Computed values

| crystal | space group | method | DOS within ~0.2 eV of EF [states/eV per atom] |
|---|---|---|---|
| Au2Ni5Sn | I4/mmm | DFT-r2SCAN | 0.866 |